Mg2BeHgZn2S6 (C2, #5) was studied in DFT (r2SCAN), where its avg. distance from S to its 4 NNs equals 2.377 Å.
Within DFT (r2SCAN), Cu4Si2Te5S (Cm) is found to have an avg. distance from S to its 4 NNs of 2.328 Å and an avg. distance from Te to its 4 NNs of 2.557 Å.
AgCuCdGeSe3S (P1) was studied in DFT (r2SCAN), where its avg. distance from S to its 4 NNs equals 2.405 Å.
CuHg2AlSe3S (Cm, #8) was studied in DFT (r2SCAN), where its avg. distance from S to its 4 NNs equals 2.436 Å and its avg. distance from Se to its 4 NNs equals 2.548 Å.
ordered Mg0.25Cd0.25Zn0.5S (Cm, #8) was studied in DFT (r2SCAN), where its avg. distance from S to its 4 NNs equals 2.418 Å.
Mg2BeHgZn2Te3S3 (P1, #1) was studied in DFT (r2SCAN), where its avg. distance from S to its 4 NNs equals 2.412 Å.
LiAgIn2Se2S2 (C2, #5) was studied in hybrid DFT (HSE06), where its avg. distance from S to its 4 NNs equals 2.501 Å and its avg. distance from Se to its 4 NNs equals 2.605 Å.
CuGaTeS (Cc, #9) was studied in hybrid DFT (HSE06), where its avg. distance from S to its 4 NNs equals 2.331 Å and its avg. distance from Te to its 4 NNs equals 2.609 Å.
Within hybrid DFT (HSE06), ordered Cd0.25Zn0.75Se0.25S0.5Te0.25 (Cm, #8) is found to have an avg. distance from S to its 4 NNs of 2.438 Å and an avg. distance from Se to its 4 NNs of 2.528 Å.
Ag2ZnGeSe3S (Cm, #8) was studied in DFT (r2SCAN), where its avg. distance from S to its 4 NNs equals 2.411 Å and its avg. distance from Se to its 4 NNs equals 2.542 Å.
Within hybrid DFT (HSE06), Be3SO2 (Cmc21, #36) is found to have an avg. distance from S to its 4 NNs of 2.072 Å.
ScGe2SbS5 (Cm, #8) was studied in hybrid DFT (HSE06), where its avg. distance from S to its 4 NNs equals 2.664 Å.
ordered CuGaSe0.5S0.5Te (C2, #5) was studied in hybrid DFT (HSE06), where its avg. distance from S to its 4 NNs equals 2.341 Å and its avg. distance from Se to its 4 NNs equals 2.488 Å.
Na2HgSnSe3S (P1, #1) was studied in DFT (PBEsol), where its avg. distance from S to its 4 NNs equals 2.617 Å.